Calculated properties

HSE06 on r2SCAN geometries gives a Ga atom (bonded to 4 O at 1.81 to 1.88 Å) in amorphous Ga2O3 (defect-free, quenched sample 6) (remark: such values missed their lab check; a learned potential made the glass) a ⁷¹Ga quadrupolar coupling constant C_Q of 14.1 MHz.
HSE06 hybrid DFT predicts that interstitial Au in HfZrO4 [P21] (an ordered alloy) (remark: this charge state isn't settled) has a d_NN(Au–Zr) at q = -3 of 2.43 angstrom.
PBE0-D3(BJ)//ωB97X-D3(BJ) gives the gas-phase reaction Hf(MeCp)2(CH3)2 + SiF(OH)(OSiH3)2 → Hf(OSiF(OSiH3)2)(MeCp)(CH3)2 + MeCpH (second reactant: a molecular model of a silanol beside a fluoride; surface modeled: silica; MeCpH: 1-methylcyclopentadiene) (remark: not checked against measurements) a ΔH of reaction at 298 K of -18.4 kJ/mol.
transition-state theory with Eckart tunneling on CCSD(T)//ωB97X-D3(BJ) gives the gas-phase protolysis Nb(CH3)3Cl2 + N2H4 → Nb(NH2NH)(CH3)3Cl + HCl (remark: the same calculation in ωB97M-V missed its lab check on rates; a lower saddle may exist; a far lower saddle may exist; another path may be far faster; its basis overbinds saddles with such heavy atoms, so the barrier is probably too low) a log₁₀ of the rate coefficient in cm³ molecule⁻¹ s⁻¹ at 100 °C in the high-pressure limit of -19.2, a log₁₀ of the rate coefficient in cm³ molecule⁻¹ s⁻¹ at 200 °C in the high-pressure limit of -18.3, a log₁₀ of the rate coefficient in cm³ molecule⁻¹ s⁻¹ at 300 °C in the high-pressure limit of -17.6 and a log₁₀ of the rate coefficient in cm³ molecule⁻¹ s⁻¹ at 400 °C in the high-pressure limit of -17.0.
HSE06 on r2SCAN geometries gives an In atom (bonded to 5 O; 2.92 Å from the defect) at interstitial H (charge -1; as H on metal; nearest metals Zn at 1.6 Å, Zn at 1.7 Å, In at 2.9 Å, In at 2.9 Å and Zn at 3.0 Å) in amorphous In-Ga-Zn oxide (In:Ga:Zn = 1:1:4) (remark: such values missed their lab check, which had only other elements; a learned potential made the glass; usually not the lowest form at this charge) a ¹¹⁵In C_Q of -273 MHz.
r2SCAN ΔSCF on HSE06 geometries predicts that an O atom (bonded to 3 Hf at 2.03 to 2.17 Å; 5.2 Å from the defect's centre; 1.1 Å into the amorphous HfO2 from the SiO2/HfO2 interface nearest the channel's upper face) at an O vacancy (charge 0; 0.1 Å into the amorphous SiO2 from the SiO2/HfO2 interface nearest the channel's upper face) in a stack of HfO2/SiO2 on a (001)-oriented silicon substrate (remark: atoms' shifts narrowly missed their lab check; one small model of the interface) has an E_B(O 1s, with defect) − E_B(O 1s, same atom without defect) of 0.03 eV.
PBEsol on rescaled r2SCAN geometries gives a free-standing 0.8 nm thick (100) film of AuAl2 [Fm-3m] (5 atomic layers, both faces Al-terminated, 300 K, current along [001]) (remark: not checked against measurements) a ballistic Landauer conductance per unit width at μ − E_F = -0.2 eV of 9.22 G₀/nm, a ballistic Landauer conductance per unit width at μ − E_F = -0.1 eV of 10.2 G₀/nm, a ballistic Landauer conductance per unit width at μ − E_F = +0.1 eV of 9.98 G₀/nm and a ballistic Landauer conductance per unit width at μ − E_F = +0.2 eV of 9.47 G₀/nm.
PBEsol on rescaled r2SCAN geometries gives C_i diffusion in palladium silicide (Pd2Si) [P-62m] (remark: not checked against measurements; one hop wasn't confirmed by a DFT saddle, so a barrier may be higher) a diffusion barrier along [001] without ZPE correction of 1.32 eV and an E_m along [001] (incl. r2SCAN ZPE) of 1.31 eV.
HSE06 hybrid DFT gives a complex of a C dopant on an O site and a Hf dopant on a Zr site (C_O–Hf_Zr) in monoclinic zirconium dioxide (charge +3, spin 1/2, on the O site with 3 Zr at a mean 2.09 Å, about C1 symmetry, nucleus: O with 3 Zr at 2.14 to 2.20 Å and 1 Hf at 2.30 Å, 2.54 Å from the atom with the most spin) an isotropic hyperfine parameter a for ¹⁷O of -13.0 MHz, a ¹⁷O anisotropic hfi parameter (A∥ − a)/2 of -3.11 MHz, an electric quadrupole interaction constant eQV_zz/h of O-17 of -1.07 MHz, a η_Q of 0.44, an integrated spin magnetization in the atom's Voronoi volume of 0.023 electrons and a N_s↑ − N_s↓ in the atom's PAW sphere of 0.002 electrons.
PBEsol ΔSCF on r2SCAN+rVV10 geometries predicts that an O atom (in H2O2Zr; bonded to H and Zr, and to Hf of the surface) of the adsorbed product of the step O-H* + O-Zr(OH)3* → (O)2Zr(OH)2* + H2O (earlier: ZrCl4 binds at O-H and loses Cl as HCl, then H2O replaces the grafted group's Cl with OH, releasing HCl (three times)) on HfO2(-111) (monoclinic, hydroxylated, 2.3 terminal OH nm⁻² + 2.3 bridging OH nm⁻²) (coverage 0.76 per nm²) (remark: not checked against measurements; the product may have lower forms) has an oxygen 1s core-electron binding energy shift (ΔCEBE) from O bonded to 2 H in gaseous H2O of -2.72 eV.
LAK with a full core hole on r2SCAN geometries predicts that an O atom (neighbours Ga at 1.91 Å (which has 5 O), In at 2.07 Å (5 O), In at 2.15 Å (7 O)) in In-Ga-O in the amorphous phase (In:Ga at. ratio 1:2) (defect-free, quenched sample 3, 1 eV broadening, energy scale calibrated to ZnO's measured peak) (remark: such values missed their lab check; a learned potential made the glass) has a leading-edge position of the O K-edge XAS at σ_abs = 0.25 Mb of 531.77 eV, a spectral centroid E_c of the oxygen K-edge absorption in the range 528 to 548 eV of 538.69 eV, a 1st peak energy in O K-XANES (of 3 peaks) of 533.4 eV, an energy of the 2nd of 3 maxima in the oxygen K-edge X-ray absorption spectrum of 536.3 eV and an energy of the 3rd of 3 absorption maxima at the oxygen K edge of 538.2 eV.
HSE06-D3(BJ)//r2SCAN+rVV10 gives the reaction O-H* + AlMe3 → O-AlMe2* + CH4 (first ligand exchange) on GaAs(110) with OH on every surface Ga and H on every surface As, one per atom (1.35 nm² cell) (remark: not checked against measurements) a precursor-state adsorption energy before reaction (negative = bound) of -1.61 eV, a ΔE_rxn from the separated reactants to the separated products of -2.66 eV, an energy of reaction from isolated reactants to adsorbed products, before any product desorbs of -2.88 eV and an energy cost of desorbing the gaseous product from the surface of 0.22 eV.
BEEF-vdW on rev-vdW-DF2 geometries predicts that an ordered monolayer of the carboxylic acid C8H8O2 (R-COOH → RCOO* + H*, R = benzyl, H* on a surface anion) on bare (101) surface of anatase TiO2 (remark: this kind of calculation missed its lab check) has a surface coverage that minimizes the energy per molecule (out of 2.58, 3.45 and 5.17) of 2.58 molecules/nm².
RPBE on rescaled r2SCAN geometries gives (111) cleavage through a layer of substitutional P on Si sites in cobalt disilicide (CoSi2) [Fm-3m] (fluorite-type structure, 2.05 P per nm² or 1 per 4 primitive cells of the plane, neutral cell, cut between atomic planes 1.53 Å apart, with Si outermost on both sides) (remark: not checked against measurements) a change in relaxed cleavage energy per phosphorus atom (energy of segregation from the crystal to the cleaved surface, negative means embrittlement) of -0.81 eV, a relative shift of the relaxed separation work from the pure-crystal value of -9.9 % and a relaxed work of separation W_sep (both surfaces combined) of 2.37 J m-2.
r2SCAN meta-GGA gives Pt substituting for Ni in amorphous Ni60Nb40 (mean over sites) (remark: this method missed its lab check; a learned potential made the glass; only 2 sites gave a value; sites were chosen for an easy hop of the host's atom) an activation energy of the vacancy hop relative to that of Ni itself (difference in barriers minus vacancy binding) of -0.17 eV.
r2SCAN meta-GGA gives Pt at an interstitial site (Pt_i) in sapphire (aluminum oxide) (net spin 0 μB at charge 0 and 1 μB at charge -1, in a metastable form at charge 0) (remark: one charge is never the lowest (negative U); one vibration describes it poorly; from an extrapolated curve; such barriers missed their lab check, and real ones can be far lower) a ΔE_b for electron capture, q = 0 (classical, from potential energy curves along the configuration coordinate) of 0.06 eV, a Marcus barrier for electron capture in charge state 0 of 0.00 eV and a Marcus hole-capture barrier, q = -1 of 1.76 eV.
r2SCAN meta-GGA gives Al on Si's site next to Al on Si's site in HfSiO4 [I41/amd] (in its lowest form at each charge) (remark: not checked against measurements) a lowest principal value of the force dipole tensor at defect charge q = 0 (positive when it dilates the crystal) of 5.8 eV, a median of the three elastic dipole tensor eigenvalues for the defect with charge 0 (positive when the crystal tends to expand) of 11.8 eV and an elastic dipole tensor, max. principal value (q = 0, > 0 for expansion) of 24.0 eV.
ωB97X-D3(BJ) predicts that the gas-phase protolytic ligand exchange SiF(CH3)2(N(CH3)2) + HF → SiF2(CH3)(N(CH3)2) + CH4 has a newly formed Si–F bond distance in product 1 of 1.60 angstrom, a Si-F Mayer BO (bond formed, product 1) of 1.10, a q_Hirshfeld(Si) in product 1 of 0.52 e, a length of the new hydrogen–carbon bond in the second reaction product of 1.10 angstrom and a second-product Mayer bond order for the newly created H–C bond of 1.00.
optB88-vdW on rev-vdW-DF2 geometries predicts that an ordered monolayer of the thiol C12H23F3S (R-SH → RS* + ½ H2, R = 12,12,12-trifluorododecyl) on clean RuAl(110) surface (3.19 molecules per nm², 2 per cell) (remark: not checked against measurements; r2SCAN+rVV10's magnetism here may be an artefact; noisy by about 0.05 eV) has a work function of the bare surface of 4.92 eV.
LDA on PBEsol geometries predicts that O atoms dispersed at random in the lattice interstices of dicobalt silicide (Co2Si) [Pnma] (3.1 per 100 lattice sites, begun with parallel moments) (remark: any ferromagnetism of this host is weak, and may not be real) has a mean absolute local magnetic moment of 0.20 μ_B and a largest absolute magnetic moment on any atom of 0.78 μ_B.
harmonic transition-state theory on RPBE//rev-vdW-DF2 predicts that the AlH2(acac)* to AlH(acac)* + H* conversion on the (0001) surface of cobalt (acac: acetylacetonate) has a log10 of the reverse rate constant in s⁻¹ at 300 °C, per site at unit coverages of -4.0 and a log₁₀ of the surface reaction probability per collision from the gas phase at 300 °C of -7.9.
r2SCAN+rVV10 gives one Ne atom in a-InGaZnO4 (at one cell's lowest site, centred 1.12 Å from the nearest atom of the undisturbed glass, closest contact Ne to O 2.58 Å, at rest) (remark: a learned potential made the glass; bonds of the glass change) a neon partial charge from Bader analysis of -0.04 e, a max. atomic displ. (host atoms) of 1.75 angstrom, a ΔE_strain of the amorphous host of 0.40 eV and a host distortion energy retained after the gas is removed of 0.38 eV.
ωB97M-V//r2SCAN+rVV10 gives the reaction O-H* + InCl3 → O-InCl2* + HCl (first ligand exchange) on hydroxylated In2O3 (bixbyite) (111), 3.4 bridging OH/nm^2 (1.78 nm² cell) (remark: r2SCAN+rVV10 missed its lab check on barriers; a barrierless path may exist; a higher saddle may lie on the way; the saddle may be that of another motion) an E_a from the adsorbed state of 1.79 eV, an E_TS relative to separated reactants of -0.95 eV and an E_a,overall incl. desorption (largest energy increase from any state to a later one) of 2.26 eV.
DFT (PBEsol) predicts that Al lattice sites left vacant at random in cobalt aluminide (CoAl) [Pm-3m] (11.8 per 100 lattice sites, or 24% of the Al sites, begun with parallel moments) (remark: not fully relaxed) has an atomic RMSD from ideal lattice sites of 0.26 angstrom and a largest eigenvalue of the strain tensor relative to the volume-matched perfect crystal, in any cell, accurate to within 2 points of 0.9 %.